Crystal & Symmetry & Case & Theory & Remark & Result \\
\hline
HfZrTi₃N₅ & I4mm, No. 107 & Ti_Hf⁰ defect, 50-atom simulation cell & SG4 & - & mean density of states in a window of roughly ±0.4 eV centred on EF 0.422 states/eV per atom \\
Zr5Sn3Si & P63/mcm & neutral Sn vacancy, 36-atom cell & LDA & - & mean density of states in a window of roughly ±0.4 eV centred on EF 0.690 states/eV per atom \\
In₃Se₄ & R3̄m, No. 166 & - & LDA & - & mean density of states in a window of roughly ±0.4 eV centred on EF 0.203 states/eV per atom \\
Nb₅BGe₃ & P6₃/mcm, No. 193 & Sb_Ge defect, dopant: Sb, 16.7% & GGA-PBEsol & - & mean density of states in a window of roughly ±0.4 eV centred on EF 0.525 states/eV per atom \\
RbAgF₃ & I4/mcm, No. 140 & O_F defect (site 2 of 2), dopant: O, 16.7% & optB88-vdW & - & mean density of states in a window of roughly ±0.4 eV centred on EF 0.359 states/eV per atom \\
Fe₆CoGe & P4/mmm, No. 123 & - & r²SCAN & - & mean density of states in a window of roughly ±0.4 eV centred on EF 0.533 states/eV per atom; DOS spin polarization near EF -39.91 %; maximum local spin moment 2.802 μ_B \\
Ta2CrC3 & P-3m1 & neutral Cr-on-Ta antisite (site 1 of 3), 48-atom cell & r2SCAN+rVV10 & - & mean density of states in a window of roughly ±0.4 eV centred on EF 0.307 states/eV per atom; DOS spin polarization near EF 23.39 %; total spin moment per cell 21.39 μ_B; maximum local spin moment 2.394 μ_B \\
SrBiAs & C2/c, No. 15 & K_Sr defect, substitution level 1/10 & GGA-PBEsol & doubtful & mean density of states in a window of roughly ±0.4 eV centred on EF 0.337 states/eV per atom \\